H occupying an interstitial site under the N-terminated (10-11) surface of epsilon-TaN, 9.5 H/nm² adlayer (8 per cell), weakest-bound atom placed in its most stable position at most 2.15 Å beneath the surface, all others adsorbed
functional: rev-vdW-DF2
remark: this method missed its lab check on pure metals
energy relative to the adsorbed state H*: 0.83 eV

interstitial hydrogen just below the ruthenium (10-11) surface, 10.6 H/nm² adlayer (7 per cell), weakest-bound atom placed in its most stable position at most 2.15 Å beneath the surface, all others adsorbed
functional: BEEF-vdW on rescaled rev-vdW-DF2 geometries
remark: the same calculation in rev-vdW-DF2 missed its lab check on pure metals
energy relative to the adsorbed state H*: 0.98 eV

subsurface H interstitial in CoSi<sub>2</sub>(110) (Co/Si termination), most favorable subsurface site in the 2.15–4.3 Å depth range for the most weakly adsorbed atom at a coverage of 9.9 H atoms per nm² (8 per supercell), the rest left on the surface
functional: r²SCAN+rVV10 on rescaled rev-vdW-DF2 geometries
remark: the same calculation in rev-vdW-DF2 missed its lab check on pure metals; reference state: metastable, as a structure with another adatom moved lies lower
energy relative to the adsorbed state H*: 1.41 eV